DFT results

## 3C-SiC (space group F-43m), Cr substituting for Si, 3C polytype, charge +1, spin 1/2, about D2d symmetry
HSE06 results
total spin population on the C atoms: -0.32 electrons
total spin population on the Cr atoms: 1.26 electrons
total spin population on the Si atoms: 0.05 electrons